With DD-r2SCANH with spin-orbit coupling, we obtain for Mg2OsH6 (magnesium osmium hydride) (Fm-3m) a calculated VBM–CBM gap of 5.26 eV.